At the DFT (PBEsol) level, the band of the umbrella of SnH3 bonded to Ge (one mode per cell) at the reacting site after the step SnH4(g) → SnH3* + H* (at the two atoms of one dimer (bare Ge and bare Ge)) on otherwise H-covered Si(001)-2×1 (2.4 nm² cell) (remark: not checked against measurements; the product may have lower forms; rough, from few k-points) shows an IR intensity per cell summed over both in-plane directions of 180 km/mol.
At the DFT (PBEsol) level, the band of the umbrella of CH3 bonded to N (2 modes per cell) at the reacting site after the step O-Hf(C5H5)(NMe2)2* → O-HfH(C5H5)(NMe2)* + MeN=CH2 (earlier: HfCp(NMe2)3 binds at O-H and loses NMe2 as HNMe2) on α-cristobalite SiO2(101) slab bearing 4.9 single silanols (≡Si-OH) per square nanometer of surface (A_cell = 1.6 nm²) (remark: not checked against measurements; the product may have lower forms; rough, from few k-points) shows an IR intensity per cell summed over both in-plane directions of 6.4 km/mol.